Simulation summary

## clean (10-10)-oriented GaN surface, reaction Mg(C5H5)2(g) → MgC5H5* + C5H5* (dissociative adsorption; MgC5H5 goes to the N atom and C5H5 to the Ga atom) at two top atoms that face each other across a trough (bare Ga and bare N), cell cross-section 1.32 nm² parallel to the surface
HSE06-D3(BJ)//r²SCAN+rVV10 results
remark: r2SCAN+rVV10 missed its lab check on barriers; a higher saddle may lie on the way; a lower path may exist; crowded by its periodic images; the saddle covers only a later part of the step; the saddle covers only part of the step
reverse barrier: 0.17 eV

## normally bonded Si-N pair near the polar-face 4H-SiC/nitrided SiO2 interface, 0.3 Å into the amorphous SiO2 from interface 1, the Si face, (0001), of 4H-SiC against nitrided SiO2, total charge 0, reaction: among the atoms of Si-N + HCl, a step that breaks Si-C and Cl-H and forms Si-Cl, Si-C and N-H
DFT-HSE06 results
remark: one path at one site in one model; a more direct path may be much lower; more than one step, with one saddle converged; not checked against measurements
reverse barrier: 1.83 eV